First-principles data

formula & symmetry & system & theory & remark & result & observed \\
\hline
double perovskite Sr$_2$GdRuO$_6$ & - & - & r2SCAN & - & free energy of adsorbed OH 0.34 eV; overpotential of oxygen evolution 0.65 V; free energy of the step from OH to O 1.50 eV; distance from 1.6 eV of the free energy of the step from OH to O 0.10 eV & - \\
Ag24Mg7CrF48 & P-1 & - & r2SCAN & - & volume 13 Å³/atom & - \\
Ca$_2$LaCd$_3$ & Cmmm, No. 65 & - & r2SCAN & - & net moment 0.0 μB/atom & - \\
Ba$_5$Nb$_4$O$_{15}$ & P$\bar{3}$m1, No. 164 & atoms: as cut & G0W0 from r²SCAN & - & theoretical band gap by G0W0 4.51 eV & band gap 3.85 eV (layered perovskite) \\
orthorhombic magnesium tin nitride & - & - & r²SCAN+rVV10 & no self-trapped carrier was found & hole self-trapping energy 0.00 eV & - \\
YCrO$_3$ (yttrium chromite) & Pnma, No. 62 & Va$_\text{Cr}^{×}$, Cr-rich & r²SCAN+U & - & defect formation energy 7.1 eV & - \\
Y16Mo15O48Se & P-1 & - & r²SCAN+U & - & energy of formation -2.9 eV/atom & - \\
Sr$_2$Rh$_3$ & Cmce, No. 64 & - & r2SCAN & - & energy of formation -0.3 eV/atom & - \\
Nb3VS6 & P6322 & - & r2SCAN & - & volume 18 Å³/atom & - \\
Tb$_2$Er$_3$Ge$_4$ & P2$_1$/c, No. 14 & - & r2SCAN & - & energy of formation -1.0 eV/atom & - \\
Li$_5$MgPb$_3$ & P3m1, No. 156 & (01$\bar{1}$3) face & r2SCAN & - & surface energy 0.5 J/m2 & - \\
HfNb3C4 & C2/m & - & r2SCAN & - & bulk modulus 295 GPa & - \\
Ga$_3$AlN$_4$ & Pm, No. 6 & Co$_\text{Al}$ & the study of a defect (r²SCAN, against HSE06's band edges) & - & defect's formation energy in mid-gap, under the growth that favours it 2.57 eV & - \\
Ag16Cu8TcP7Se32 & P1 & - & r2SCAN & - & energy of formation -0.2 eV/atom & - \\
NbNiAs & Pnma, No. 62 & - & PBEsol & - & density 9.04 g/cm³; energy above competing phases -31 meV/atom; states at Fermi level 0.19 per eV per atom & - \\
Sc$_2$Ni$_3$IrGe$_4$ & P4mm, No. 99 & - & r2SCAN & - & bulk modulus 142 GPa & - \\
Y2ZrO5 & Cmc21 & - & an optimally tuned hybrid (PBE-based, with a spin-orbit correction) & - & theoretical excess of the least direct gap over the band gap, by the optimally tuned hybrid 0.00 eV & - \\
HfZrC$_2$ & P4/mmm, No. 123 & (1 1 0) face & r2SCAN & - & adsorption energy of whole H2O in r2SCAN -0.69 eV & - \\
Heusler ScPd$_2$Sn & - & - & r2SCAN & - & energy of formation -0.9 eV/atom & - \\
Ag3PbS4 & I-42m & neutral Ag vacancy, Ag-rich & r²SCAN+rVV10 & - & defect formation energy 1.2 eV & - \\
LaNiZn & P$\bar{6}$2m, No. 189 & - & r²SCAN+rVV10 & - & shear modulus 26 GPa; Young's modulus 69 GPa & - \\
Ni$_2$Ga$_3$Ge & R3m, No. 160 & (11$\bar{2}$0) face, no spin & r2SCAN & - & surface energy 1.3 J/m2 & - \\
GdNiIn$_5$ & P4/mmm, No. 123 & - & r2SCAN & - & mean linear thermal expansion at 300 K in the full quasi-harmonic approximation by r2SCAN 18.3 10⁻⁶/K; share of the positive part of the expansion at 300 K that modes with a negative Grüneisen parameter cancel, by r2SCAN 0.00 % & - \\
MnGa$_7$Ta$_8$F$_{48}$ & P1, No. 1 & - & r2SCAN & - & shear modulus 6 GPa; Young's modulus 14 GPa & - \\
BaYCuTe3 & Cmcm & - & HSE06 & - & theoretical least direct gap 1.53 eV; theoretical band gap with spin-orbit coupling 0.97 eV; density 5.91 g/cm³; energy above competing phases -38 meV/atom & - \\
Mo$_2$Ge$_2$C & P6$_3$/mmc, No. 194 & - & r2SCAN & - & net moment 0.0 μB/atom & - \\
Mn3Fe3Si2 & R3m & - & r2SCAN & - & density 6.77 g/cm³; energy above competing phases 73 meV/atom; cohesive energy 4.32 eV/atom; states at Fermi level 0.50 per eV per atom & - \\
CuAu$_4$ & R$\bar{3}$m, No. 166 & - & r2SCAN & - & density 17.15 g/cm³; energy above competing phases 28 meV/atom; cohesive energy 3.52 eV/atom; states at Fermi level 0.28 per eV per atom & - \\
NdY$_3$Mo$_8$O$_{30}$ & P1, No. 1 & (1 0 0) face & r2SCAN & - & adsorption energy of whole H2 in r2SCAN -0.15 eV & - \\
Ho$_3$GaS$_6$ & Cmc2$_1$, No. 36 & - & r²SCAN+rVV10 & - & volume 22 Å³/atom & - \\
Pd$_5$Sn$_2$ & Pnma, No. 62 & - & r2SCAN & - & net moment 0.0 μB/atom & - \\
UCo$_3$ & R$\bar{3}$m, No. 166 & (01$\bar{1}$5) face & r2SCAN & on the Co side of (01−15), next to Co & energy of H2's fragments side by side in r2SCAN -1.48 eV; transition-state energy for splitting H2 in r2SCAN -0.34 eV & - \\